Simulation summary

Task: estimate the r²SCAN+rVV10 result for the band of the O-H stretch of weakly hydrogen-bonded OH bonded to Hf (2 modes per cell) at the reacting site after the step Mo(CO)6 → Mo(CO)5* + CO on hydroxyl-terminated monoclinic HfO₂(1̄11) with 2.3 terminal and 2.3 bridged OH per nm² (supercell cross-section 1.3 nm²) (remark: such values missed their lab check in r2SCAN+rVV10; the product may have lower forms; rough for a hydrogen-bonded group).
Answer: anharmonic wavenumber (Morse estimate) 3615 cm-1

Task: estimate the r²SCAN+rVV10 result for the band of the O-H stretch of weakly hydrogen-bonded OH bonded to two Zn (one mode per cell) at the reacting site after the step O-H* + TiCl4 → O-TiCl3* + HCl on amorphous InGaZnO4 with 6.9 OH per nm² (1.2 nm² cell) (remark: such values missed their lab check in r2SCAN+rVV10; one small patch, and a learned potential made the glass; the product may have lower forms; rough for a hydrogen-bonded group).
Answer: anharmonic wavenumber (Morse estimate) 3592 cm-1